compound; symmetry; system; functional; remark; result
V5W4Cr; P4/mmm; -; HSE12s; -; calculated bandgap 0.00 eV
(112̄0) La₂ZnPtO₆ surface; R3̄; 5.7 Å film; hybrid DFT (HSE06); -; conduction band minimum below the vacuum level 4.35 eV
Sr₃Mg₂; P4/mmm; -; DFT (r2SCAN); -; average volume per atom 41.0 Å3/atom
HoTlSe₂; R3̄m; -; DFT (PBEsol); -; "electronic DOS in a window of about ±0.2 eV centered on the Fermi energy 1.659 states/eV per atom; average electron speed at the Fermi level 0.394 10⁵ m/s; spin polarisation near the Fermi level -95.04 %; highest spin moment of any atom 3.746 μ_B"
In2Ga4PSb5; P3m1; -; r²SCAN+D3(BJ); -; formation enthalpy -0.16 eV per atom
VMo2TaS8; P3m1; -; rVV10; -; highest spin moment of any atom 0.817 μ_B
BSiGeP; P4̄; -; DFT (PBEsol); doubtful: the gap is so narrow that the bands may be inverted; conduction-band effective mass 0.30 m_e
(001) PbTe₂ surface; Pnnm; 9.5 Å film; DFT (PBEsol); -; specific surface energy 0.19 J/m2
ordered Hf₀.₅Ti₀.₅N; C2/m; -; PET-OMat-S (machine-learned potential); -; formation enthalpy -1.78 eV per atom
Ag₂Cu₃; -; thin film exposing the (101) face, about 8 Å thick, with Ti for the outermost Ag; DFT (PBEsol); -; "mean distance to the closest neighbouring atom 2.485 Å; thickness between the outermost atoms 7.201 Å; separation between a replacement atom and the closest atom in the rest of the thin film 2.551 Å"
Lu₂ScAlO₆; C2/m; titanium substituting for scandium, 1 in 4; DSH; doubtful; calculated largest gap near E_F 4.496 eV
half-Heusler TiPtGe; F4̄3m; tungsten substituting for titanium, 1 in 8; DFT (r2SCAN); -; "net spin magnetization integrated over the cell 1.998 μ_B; highest spin moment of any atom 0.998 μ_B"